{"formula": "chromium iron cobalt germanide CrFeCoGe", "sg": "Imm2, orthorhombic", "xc": "r2SCAN + spin-orbit coupling", "magnetocrystalline anisotropy energy per unit volume [MJ/m³]": 1.03, "magnetic anisotropy energy (MAE) [meV per magnetic atom]": 0.10}
{"formula": "potassium lead iron iodide KPbFe2I8", "sg": "P1, triclinic", "xc": "r2SCAN+U+rVV10", "me* (DOS) [m0]": 9.0, "effective density of states in the conduction band at 300 K [cm^-3]": 6.7e+20, "ΔE to next CB (same spin) [eV]": 0.01, "effective hole mass [m0]": 6.8, "hole DOS mass mdh [m0]": 5.3, "effective density of states in the valence band at 300 K [cm^-3]": 3.1e+20}